trigonal Zr2CN (space group P3m1), with the lattice vectors of Ti2CN
functional: r²SCAN
ρph(300 K) in the ab plane: 7.823 μΩ·cm
ρc (phonon-limited, 300 K): 10.34 μΩ·cm
electron-phonon coupling parameter: 0.435
mean free path of electrons at 300 K: 13.70 nm

Ti6InGa (space group P-6m2)
functional: r²SCAN
remark: doubtful
ρph(300 K) in the ab plane: 99.14 μΩ·cm
ρc (phonon-limited, 300 K): 38.58 μΩ·cm
electron-phonon coupling parameter: 0.274
mean free path of electrons at 300 K: 4.647 nm

Nb3CoAl3Ge2 (space group P-62m)
functional: r²SCAN
ρph(300 K) in the ab plane: 97.67 μΩ·cm
ρc (phonon-limited, 300 K): 53.84 μΩ·cm
electron-phonon coupling parameter: 0.319
mean free path of electrons at 300 K: 5.159 nm

rhombohedral Nb3Mo3Al2 (space group R32)
functional: r²SCAN
remark: doubtful
ρph(300 K) in the ab plane: 119.3 μΩ·cm
ρc (phonon-limited, 300 K): 120.6 μΩ·cm
electron-phonon coupling parameter: 0.941
mean free path of electrons at 300 K: 1.358 nm